First-principles data

[HSE06] Ca2PdIn (P4/mmm) (remark: doubtful: the k-mesh, or the interpolation on it, may be too coarse; without LO-TO splitting): top zone-centre optical mode = 195 cm-1
[PBEsol on HSE06 bands + SOC] Pb2SSe (R-3m, #166): 300 K electron mobility averaged over x, y and z = 610.0 cm²/(V s), electron mobility in the ab plane at 300 K = 616.8 cm²/(V s), μe,∥c (300 K) = 596.3 cm²/(V s), p-type carrier mobility at 300 K (orientational average) = 606.4 cm²/(V s), hole mobility within the (001) plane at 300 K = 614.1 cm²/(V s), hole mobility parallel to c at T = 300 K = 591.2 cm²/(V s)
[evGW0@r2SCAN] AlReSi (P4/nmm, #129): calculated band gap = 0.5 eV
[HSE06] Cs2MgGeCl6 (Fm-3m), on the lattice of Cs2CdGeCl6: calculated smallest direct gap = 4.373 eV
[PBEsol] Al4HfTa (F-43m, #216): resistivity ρ at 300 K = 20 μΩ-cm
[PET-OMAD-S (machine-learned potential)] AgBa2CuS4 (P4/mmm, #123): modulus of rigidity (Hill average) = 27.78 GPa, modulus of elasticity (Hill average) = 71.27 GPa, polycrystalline Poisson's ratio ν (Hill average) = 0.283, aggregate compressional wave velocity VP = 4.318 km/s, polycrystalline transverse sound velocity = 2.377 km/s, elastic Debye temperature θD = 272.5 K
[r2SCAN] Ge4SSeTe2 (R3m, #160), under biaxial strain of -0.5% in the (0001) plane: softest optical mode frequency at q = 0 (negative if unstable) = 40.82 cm-1
[LDA] HgMg3O4 (P4/mmm, #123) (remark: doubtful: it includes the strain energy of another functional's geometry): formation enthalpy = -2.2 eV atom⁻¹
[PET-OMAD-S (machine-learned potential)] AlBGa4N6 (R3, #146), 2 GPa (remark: without LO-TO splitting): top zone-centre optical mode = 792 cm-1
[r2SCAN+D3(BJ)] CdClI3Rb2 (Immm, #71) (remark: without LO-TO splitting): top zone-centre optical mode = 222 cm-1
[r2SCAN] CuGe2LaRh (I-4m2, #119): (ρλ)_c = 10.14 10⁻¹⁶ Ω m²
[HSE06+D3(BJ)] rhombohedral S2W, under uniaxial strain of +3.6% in the [11-20] direction, other dimensions fixed: calculated smallest direct gap = 2.085 eV; vs observed: unstrained S2W (3R, R3m): smallest direct gap = 2.06 eV (77 K, A exciton transition energy, exciton binding not added)